First-principles data

r2SCAN+rVV10 gives a surface Cu atom (bonded to 9 Cu, and to 2 F of the adsorbate; 0.1 Å above the adsorbate-free surface's top heavy atom) beside reacted F2 (split into 2 × F (on Cu)) on bare Cu(111) (coverage 1.14 per nm²) (remark: other products may be lower) a smallest bonded Cu–Cu distance of 2.49 angstrom, a length of the longest copper–copper bond of 2.67 angstrom, a shortest Cu–F bond length to the adsorbate of 2.11 angstrom and a longest Cu–F(ads) bond length of 2.16 angstrom.